DFT results

Formula & Case & Method & Result \\
\hline
neutral complex [Co(SO₄)(OH)(H₂O)₄] in water & octahedral, singlet, ligand bound by 1 sulfuryl O; ligand, in any protonation state: sulfate & B3LYP-D4/C-PCM with no outer waters & O-H bond length of the most positive H 0.974 Å; zero-point energy 355.8 kJ/mol; coordination number of Co 6 \\
TeO(H₂PO₄)₂(OH)₃⁻ (aq) & octahedral, singlet, ligand bound by 2 phosphoryl O, protonated at phosphoryl O ×4; ligand, in any protonation state: phosphate & B3LYP-D4/C-PCM with no outer waters & O-H bond length of the most positive H 0.974 Å; zero-point energy 317.4 kJ/mol; coordination number of Te 6 \\
neutral complex [Zr(C₄H₂O₄)(OH)₂(H₂O)₂] in water & distorted octahedral, singlet, ligand bound by 2 carboxyl O; ligand, in any protonation state: maleate & B3LYP-D4/C-PCM with no outer waters & O-H bond length of the most positive H 0.972 Å; zero-point energy 346.8 kJ/mol; coordination number of Zr 6 \\
aqueous [Ce(C10H13N2O8)(H2O)2] & distorted dodecahedral, doublet, ligand bound by 2 amine N and 4 carboxyl O, protonated at carboxyl O; ligand, in any protonation state: ethylenediaminetetraacetate & B3LYP-D4/C-PCM with no outer waters & O-H bond length of the most positive H 0.978 Å; zero-point energy 774.3 kJ/mol; coordination number of Ce 8 \\